[r²SCAN ΔSCF] ordered Hf₀.₅Zr₀.₅O₂ in Pc, no. 7, C atom occupying an O lattice site, polar orthorhombic phase, Hf and Zr in alternate (001) planes, charge -2, on the O site with 2 Hf at 2.12 to 2.24 Å and 2 Zr at 2.15 to 2.26 Å, atom: O with 2 Hf at 2.10 to 2.16 Å and 1 Zr at 2.12 Å, 4.2 Å from the defect (remark: such values missed their lab check): O 1s core-level shift relative to the same site in the perfect crystal = -0.50 eV, ΔE_B(O 1s) relative to the perfect-crystal O site average = -0.72 eV, initial-state contribution to the O 1s core-level shift relative to the same site in the perfect crystal = -0.44 eV, screening contribution to the O 1s binding-energy shift with respect to the corresponding site in the pristine crystal = -0.06 eV
[r²SCAN+rVV10] Zn(0001) substrate with a pseudomorphic V coating, film thickness of 3 monolayers: work function Φ = 5.03 eV, minimum first-layer–substrate Zn distance = 2.70 Å, Bader atomic charge averaged over the first layer = 0.15 e, magnitude of the Hirshfeld spin moment per top-layer atom = 0.73 Bohr magnetons, top-layer ε_d relative to E_F = 0.71 eV
[harmonic transition-state theory on optB88-vdW//rev-vdW-DF2] reaction CNH2* → NH2* + C* on Ni/Si-terminated NiSi(010) (axes b < a < c) (remark: the same calculation in rev-vdW-DF2 missed its lab check on barriers): log₁₀ of the forward rate constant k_f (s⁻¹) at 200 °C = 3.9, log₁₀ of the forward rate constant k_f (s⁻¹) at 300 °C = 5.6, log₁₀ of the forward rate constant k_f (s⁻¹) at 400 °C = 6.8, log10 of the reverse rate constant in s⁻¹ at 300 °C, per site at unit coverages = 2.0
[LC-ωPBE-D3(BJ)/SMD//B3LYP-D4] cleavage of the Ti–O bond by aqueous F⁻ in the Ti(OH)₂F-OTi(OH)₃ cluster model of TiO₂, with 3 extra explicit water molecules and 1 M etchant, route where the new group first attaches to the metal (remark: this method missed its lab check; the change with temperature is unreliable; the metal has fewer neighbors than in many solids, so may react far more easily than its film; the metal may hold too few waters; ωB97M-V's barriers on metals are below measured ones; forms with a further bridge, which can be much lower, were left out): lg(k/s⁻¹) per bond from Eyring theory at 80 °C and c(etchant) = 1 mol/L = 6.3
[r²SCAN+rVV10] NH₂ on mixed F/NH-terminated β-Si₃N₄(0001), 6.0 F and 6.0 NH per nm², molecular adsorption, coverage 0.67 nm⁻²: E_def(surface) = 0.04 eV, E_def(adsorbate) = 0.01 eV, interaction energy of the strained adsorbate and surface in the distortion/interaction analysis = -0.42 eV, non-local van der Waals contribution to the adsorption energy = -0.11 eV, change in zero-point vibrational energy on adsorption = 0.06 eV, highest harmonic vibrational frequency of the adsorbate = 3466 cm-1
[CCSD(T)//ωB97X-D3(BJ)] O atom loss from gaseous InOI to form InI (remark: not checked against measurements): ΔE_diss(0 K) = 2.41 eV
[r²SCAN+rVV10] h-BN-like Ga₀.₇₅Sc₀.₂₅N with 2.08% B substitution on the cation sublattice, layers constrained to be planar, fully relaxed Ga₃₅Sc₁₂BN₄₈ supercell, one special quasi-random structure: mean net Bader charge of Ga = 1.68 e, mean net Bader charge of Sc = 1.90 e, mean net Bader charge of B = 2.25 e, mean net Bader charge of N = -1.75 e
[DFT-r2SCAN] F-43m InAs containing 2.8×10²⁰ cm⁻³ of C_As defects (1.56% of As sites), ordered neutral dopants, r2SCAN+rVV10 lattice parameters of the pristine host, spin-orbit coupling neglected (remark: not checked against measurements): depth of the Fermi level below the VBM = 0.111 eV, ε_c − ε_F = 0.203 eV
[DFT-r2SCAN] amorphous Ga₂O₃, O atom (bonded to 3 Ga; 3.32 Å from the defect) at an O vacancy (charge +2; the missing O was bonded to 3 Ga; nearest metals Ga at 1.9 Å, Ga at 2.1 Å, Ga at 2.3 Å, Ga at 3.0 Å and Ga at 3.1 Å) (remark: not checked against measurements; a learned potential made the glass; includes a lasting rearrangement of the glass; without the cell's charged background, about 0.2 eV higher per unit of positive charge; with the core hole its sign may differ): O 1s binding energy shift in the initial-state approximation, relative to the O mean in the pristine film = 0.28 eV, defect-induced initial-state shift in the O 1s binding energy of the same atom = 0.19 eV
[RPBE//rev-vdW-DF2] reaction TiCpCl3(g) + 12 Al(CH3)2Cl(g) + 5 H2(g) → Al3Ti(s) + 6 Al(CH3)Cl2(g) + 3 AlCl(g) + 23 CH3(g) (remark: this method missed its lab check, putting depositions too far uphill): electronic energy change of the reaction, ΔE = 40.37 eV, Gibbs free energy change at 200 °C for gaseous reactants and products each at 1 bar = 29.41 eV, Gibbs free energy change at 300 °C for gaseous reactants and products each at 1 bar = 27.42 eV, Gibbs free energy change at 400 °C for gaseous reactants and products each at 1 bar = 25.46 eV
[DFT-r2SCAN] oxygen vacancy with 2 incorporated hydrogen atoms near the interface of amorphous SiO₂ on amorphous InGaZnO₄, in the amorphous InGaZnO₄, 2.2 Å away from interface 1 (remark: one site in one model; a lower structure may be missing; the passivant doesn't stay bonded at the defect; includes a wider rearrangement of the stack; an unsure charge correction; not checked against measurements): energy released on binding 2 free H atoms, for E_F = E_VBM of amorphous InGaZnO₄ = 9.70 eV, −ΔE for the capture of 2 free H atoms, E_F at midgap of a-InGaZnO₄ = 8.19 eV, energy released on binding 2 free H atoms, for E_F = E_CBM of amorphous InGaZnO₄ = 6.68 eV
[DFT-PBEsol] Mo in Im3̄m, no. 229, randomly distributed B interstitials, 6.0 for every 100 atomic sites of the perfect crystal: mass per unit volume = 10.2 g/cm^3, (V − V_perfect)/V_perfect at equal number of lattice sites (uncertainty ≥ 0.5 pp) = 3.8 %
[DD-r²SCAN] m-HfO₂, Pb atom occupying a Hf lattice site, M_tot = 1 μ_B at q = +1, M_tot = 0 μ_B at q = 0: ΔQ in the one-dimensional configuration coordinate diagram (+1/0) = 3.35 amu^½ Å, largest shift in atomic position between the relaxed +1 and 0 charge states = 0.15 Å
[DFT-HSE06] zinc-blende ZnSe in F-43m, Ni on Zn's site (remark: this method missed its lab check on levels): zero-phonon energy for hole capture at a centre of charge -1 = 1.80 eV, E_rel (h⁺ capture at q = -1) = 0.22 eV, mean phonon energy ħω for hole capture at q = -1 = 23 meV, HR factor S, lower limit (h⁺ capture, charge state -1) = 9.8, ΔE_b (classical, nonradiative hole capture, q = -1) = 2.82 eV, E_em (radiative h⁺ capture, initial charge -1) = 1.58 eV
[harmonic transition-state theory on r²SCAN+rVV10//rev-vdW-DF2] CH₂NH₂(a) → CHNH₂(a) + H(a) on RhAl(110)-Al/Rh (remark: the same calculation in rev-vdW-DF2 missed its lab check on barriers): log₁₀ of the forward rate constant k_f (s⁻¹) at 200 °C = 7.9, log₁₀ of the forward rate constant k_f (s⁻¹) at 300 °C = 8.7, log₁₀ of the forward rate constant k_f (s⁻¹) at 400 °C = 9.3, log10 of the reverse rate constant in s⁻¹ at 300 °C, per site at unit coverages = 6.8
[DFT-PBEsol] orthorhombic Pca2_1 HfO₂ doped with Si on 6.25% of the cation sites, with uncompensated vacancies on 1.56% of the O sites, fully relaxed Hf₃₀Si₂O₆₃ supercell, one special quasi-random structure (remark: not checked against measurements): unit-cell parameter a = 5.244 Å, b-axis length = 4.984 Å, c = 4.998 Å
[DFT-PBEsol] GaN in P6₃mc, no. 186, hexagonal wurtzite, uniaxial [0001] tension superimposed on a constant hydrostatic tensile preload of 2 GPa, other stresses relaxed, stress and strain zeroed after preloading: true stress in tension at 1% strain = 3.34 GPa, true stress in tension at 2.5% strain = 8.33 GPa, true stress in tension at 5% strain = 16.2 GPa, true stress in tension at 7.5% strain = 23.0 GPa, true stress in tension at 10% strain = 28.2 GPa, true stress in tension at 12.5% strain = 30.9 GPa
[DFT-r2SCAN] amorphous In-Zn oxide (In:Zn = 1:5), O atom (bonded to 1 In and 3 Zn; 3.68 Å from the defect) at an O vacancy (charge +2; the missing O was bonded to 4 Zn; nearest metals Zn at 1.7 Å, Zn at 2.1 Å, Zn at 2.9 Å, Zn at 2.9 Å and Zn at 3.0 Å) (remark: such values missed their lab check; a learned potential made the glass): ¹⁷O quadrupolar coupling constant C_Q = 4.31 MHz, quadrupolar asymmetry = 0.38
[rev-vdW-DF2//r²SCAN+rVV10] bare W(110), reaction HexSH → C6H13S* + H* (by C-H scission; HexSH = hexanethiol), 1.13 nm² cell (remark: r2SCAN+rVV10 missed its lab check on barriers): activation energy E_a referenced to the adsorbed state = 0.65 eV, transition-state energy referenced to the reactants at infinite separation = -1.37 eV
[HISS] oxygen vacancy with 2 incorporated hydrogen atoms near the interface of amorphous Al₂O₃ on amorphous InGa₃Zn₂O₈, in the amorphous Al₂O₃, 0.7 Å away from interface 1 (remark: one site in one model; a lower structure may be missing; includes a wider rearrangement of the stack; not checked against measurements): binding energy of 2 H relative to free atoms (positive = bound), in charge state +2 before and after = 4.31 eV
[transition-state theory on rev-vdW-DF2//r²SCAN+rVV10] clean TiN(100), reaction Ru(C6H6)(chd) → Ru(chd)* + C6H6* (Ru(C6H6)(chd) = (benzene)(1,3-cyclohexadiene)ruthenium) at a full inhibitor layer of aniline (bound by aniline → C6H6N* + ½ H2; 4.5 per nm²), 1.78 nm² surface unit cell, gas-phase pressure of 10 Pa (remark: not checked against measurements; a structure isn't fully relaxed; from a constrained structure, not a true saddle; with estimated vibrations): log10 of the forward rate constant from the adsorbed state (s⁻¹) at 250 °C = -51.2
[TASK] a-Al₂O₃/a-InGaZn₄O₇ interface with a nearby oxygen vacancy, site in the amorphous InGaZn₄O₇ film, 5.0 Å off interface 1, bonds to 1 gallium and 3 zinc (remark: one site in one model; includes a wider rearrangement of the stack; a lower structure may be missing; the same calculation in HSE06 missed its lab check): U_eff (q = +1) = -1.26 eV
[optB88-vdW//r²SCAN+rVV10] bare Cu(111) surface, reaction Hf(NMe2)4 → Hf(NMe2)3* + NMe2* (Hf(NMe2)4 = tetrakis(dimethylamido)hafnium) at a full inhibitor layer of thiophene (bound by thiophene → C4H3S* + ½ H2; 4.7 per nm²), less one molecule per cell,, surface cell area 1.48 nm² (remark: not checked against measurements; a surface atom is drawn up, over an unknown barrier; the inhibitors move aside, over an unknown barrier): reaction energy to the adsorbed products, relative to the separated reactants = 0.72 eV
[DFT-r2SCAN] rutile SnO2 in P42/mnm, Sb on Sn's site, charge +1: off-center displacement of Sb = 0.00 Å